DFT results

compound  symmetry  case  theory  result
ordered W0.5Mo0.5Ru3  P-6m2  under uniaxial strain of -1.5% in the [1-100] direction  PBE  density of electronic states g(E) within roughly 0.2 eV on either side of the Fermi level 1.037 states/eV per atom; E(ε) − E(0) 4.624 meV atom⁻¹; uniaxial normal stress (compression negative) -6.681 GPa
Ga2Al2AsSb3  R3m  under uniaxial strain of -0.75% in the [0001] direction  PET-OMat-S (machine-learned potential)  cell volume per atom 28 Å³ per atom
TiAl  P3m1  -  r2SCAN  density of electronic states g(E) within roughly 0.2 eV on either side of the Fermi level 0.811 states/eV per atom
GaAlAsSb  R3m  -  PBEsol  cell volume per atom 26 Å³ per atom